RuCo$_{2}$NiSi$_{8}$ (C2/m, no. 12)
functional: revPBE
formation energy from the elements: -0.34 eV per atom

tetragonal PbS4Si (P-4m2, No. 115)
functional: SevenNet-l3i5+D3(BJ) (machine-learned potential)
formation energy from the elements: -0.24 eV per atom

InAlN$_{2}$ (R$\bar{3}$m, no. 166)
functional: PET-MAD-S 1.6 (machine-learned potential)
formation energy from the elements: -0.57 eV per atom

RbCsMg$_{2}$F$_{6}$ (P4/mmm, no. 123)
functional: DFT-PBEsol
formation energy from the elements: -3.26 eV per atom